Computed values

compound; space group; case; functional; remark; result
WReSSe3; -; two-dimensional crystal; PBE; doubtful; E_vac − E_F 4.07 eV
TaNbO4; P-421m; -; LDA; -; D(E) averaged from about 0.4 eV below to about 0.4 eV above E_F 0.442 states/eV per atom